DFT results

With r2SCAN, we obtain for Li$_4$ZrS$_4$ (C2/m, No. 12) a distance to the next valence band of 0.34 eV. With r²SCAN+rVV10, we obtain for C$_{18}$H$_{10}$N$_4$O$_4$Zn (P-1, No. 2) a distance to the next valence band of 0.14 eV. With r2SCAN, we obtain for HoYAc$_2$O$_6$ (P2$_1$/c, No. 14) a distance to the next valence band of 0.00 eV. Calculations on CsKCd$_2$P$_2$ (P-3m1, No. 164) with r²SCAN+rVV10 yield a distance to the next valence band of 0.00 eV. With r2SCAN, we obtain for Ca$_2$CdP$_2$ (Cmc2$_1$, No. 36) a distance to the next valence band of 0.10 eV. Calculations on Pa$_2$TeO$_8$ (C2/m, No. 12) with r2SCAN yield a distance to the next valence band of 0.47 eV. Calculations on Cs$_3$K(SeO$_3$)$_2$ (P-3m1, No. 164) with r2SCAN yield a distance to the next valence band of 0.00 eV. With r²SCAN+rVV10, we obtain for CsRb$_3$Cl$_4$ (Cmmm, No. 65) a distance to the next valence band of 0.00 eV.